Calculated properties

r2SCAN meta-GGA run on AlB2-type tantalum diboride (P6/mmm) finished: a = 3.088 Å, lattice parameter c = 3.311 Å; vs observed: a = 3.1, c = 3.3 Å (hexagonal)
r2SCAN meta-GGA run on Sc2Fe3Al (P63/mmc), (10-10)-oriented surface, 4.3 Å film finished: workfunction = 3.19 eV
r²SCAN+D3(BJ) run on HfZr3Se8 (R-3m), sheet, 2 layers finished: hole effective mass mh* harmonically averaged over directions = 0.200 mₑ
GGA-PBEsol run on BiSb6As (R3m) finished: isotropic shear modulus μ (Hill approximation) = 25.81 GPa, Hill Young's modulus EH = 65.41 GPa, frequency of the highest optical mode at Γ in the computed cell = 168.1 1/cm, ν (Hill average) = 0.267, longitudinal sound velocity vl (polycrystalline) = 3.384 km/s, isotropic aggregate VS = 1.908 km/s